With LAK on r²SCAN geometries, we obtain for an O atom (neighbours Ga at 1.87 Å (which has 4 O), Zn at 1.98 Å (3 O), Zn at 2.01 Å (5 O), Zn at 2.15 Å (4 O); 2.55 Å from the defect) at an O vacancy holding one H (charge +1; as H on metal; the missing O was bonded to 1 In and 3 Zn; nearest metals Zn at 1.9 Å, Zn at 1.9 Å, Zn at 1.9 Å, In at 2.4 Å and Zn at 3.4 Å) in amorphous phase of In-Ga-Zn-O with 1:1:4 cation stoichiometry (remark: such values missed their lab check; a learned potential made the glass; the sign means little, as η is near 1) an oxygen-17 quadrupolar coupling C_Q of -3.42 MHz and an asymmetry parameter of the nuclear quadrupole interaction of 0.92.